DFT results

- ordered LiIn<sub>0.5</sub>Al<sub>0.5</sub>Se<sub>2</sub> (I-42m), Ti-on-In substitution (Ti<sub>In</sub>), substitution level 1/4: GGA-PBEsol net μ<sub>spin</sub> per cell 0.995 μB, largest local spin magnetic moment μ<sub>spin</sub> 0.789 μB
- V<sub>4</sub>GeSe<sub>8</sub> (F-43m), Ga-on-Ge substitution (Ga<sub>Ge</sub>), substitution level 1/4: HSE (remark: doubtful) net μ<sub>spin</sub> per cell 30.75 μB